Formula  Symmetry  Case  Method  Formation enthalpy [eV]
Mn-Ru-Al compound MnRu5Al4  P4/mmm, tetragonal  neutral ruthenium monovacancy (V_{Ru}) (site 2 of 3), 40-atom cell, from the pure elements  PET-OMat-S (machine-learned potential)  1.98
Sr-Pd-Ag compound SrPdAg4  P-6m2, hexagonal  neutral interstitial oxygen atom (O_{i}), 36-atom cell, from the pure elements  r2SCAN meta-GGA  -2.31